{"formula": "Heusler MgNi2In", "xc": "RPBE", "remark": "not checked against measurements", "e-ph coupling constant": 0.254, "transport e-ph coupling strength λtr": 0.272, "ω_log [meV]": 11.2}
{"formula": "TiNi2Cu", "sg": "Pmmn, No. 59", "case": "a < b setting", "xc": "RPBE", "remark": "not checked against measurements", "e-ph coupling constant": 0.227, "λtr along the a axis": 0.216, "electron–phonon transport coupling parameter λtr for current along b": 0.223, "λtr along the c axis": 0.242, "ω_log [meV]": 19.6}
{"formula": "Al2Ti", "sg": "Cmmm", "case": "with the a axis shorter than b", "xc": "r2SCAN", "remark": "not checked against measurements", "e-ph coupling constant": 0.178, "λtr along the a axis": 0.198, "electron–phonon transport coupling parameter λtr for current along b": 0.193, "λtr along the c axis": 0.196, "ω_log [meV]": 28.2}
{"formula": "PdBi", "sg": "P63/mmc", "xc": "r²SCAN+SOC", "remark": "not checked against measurements", "e-ph coupling constant": 0.433, "λtr along the a axis": 0.425, "λtr along the c axis": 0.458, "ω_log [meV]": 8.22}
{"formula": "CaRh2Ge2", "sg": "I4/mmm, No. 139", "xc": "RPBE", "remark": "not checked against measurements", "e-ph coupling constant": 0.215, "λtr along the a axis": 0.222, "λtr along the c axis": 0.222, "ω_log [meV]": 16.0}
{"formula": "Cu3Ti-type Cu3Sn", "case": "a < b setting", "xc": "r²SCAN+SOC", "remark": "not checked against measurements", "e-ph coupling constant": 0.285, "λtr along the a axis": 0.284, "electron–phonon transport coupling parameter λtr for current along b": 0.308, "λtr along the c axis": 0.323, "ω_log [meV]": 12.4}
{"formula": "Al2NiSc", "sg": "Cmcm, No. 63", "xc": "RPBE", "remark": "not checked against measurements", "e-ph coupling constant": 0.253, "λtr along the a axis": 0.259, "electron–phonon transport coupling parameter λtr for current along b": 0.317, "λtr along the c axis": 0.231, "ω_log [meV]": 21.5}
{"formula": "Ta2AlC MAX phase", "xc": "r2SCAN", "remark": "not checked against measurements", "e-ph coupling constant": 0.320, "λtr along the a axis": 0.335, "λtr along the c axis": 0.317, "ω_log [meV]": 22.0}
{"formula": "HfMo2", "sg": "Fd-3m", "xc": "PBEsol", "remark": "not checked against measurements", "e-ph coupling constant": 0.279, "transport e-ph coupling strength λtr": 0.284, "ω_log [meV]": 18.3}
{"formula": "CaAg", "sg": "Cmcm", "xc": "r²SCAN+SOC", "remark": "not checked against measurements", "e-ph coupling constant": 0.287, "λtr along the a axis": 0.276, "electron–phonon transport coupling parameter λtr for current along b": 0.272, "λtr along the c axis": 0.257, "ω_log [meV]": 9.11}
{"formula": "ditantalum nitride", "sg": "P-3m1, No. 164", "xc": "RPBE", "remark": "not checked against measurements", "e-ph coupling constant": 0.543, "λtr along the a axis": 0.604, "λtr along the c axis": 0.569, "ω_log [meV]": 19.6}
{"formula": "L12 ZrIr3", "sg": "Pm-3m, No. 221", "xc": "PBEsol", "remark": "not checked against measurements", "e-ph coupling constant": 0.397, "transport e-ph coupling strength λtr": 0.411, "ω_log [meV]": 15.6}